{"compound": "Mn_1 on Ir(100)", "method": "r2SCAN+rVV10", "shortest distance to an Ir atom at the transition state of the lowest-barrier hop [angstrom]": 2.47, "height above the topmost atom of the clean surface at the saddle point of the lowest-barrier hop [angstrom]": 2.04, "Bader partial charge at the lowest-barrier hop's transition state [e]": 0.82, "absolute Hirshfeld spin moment of the adatom at the saddle point of the easiest hop [μB]": 4.60}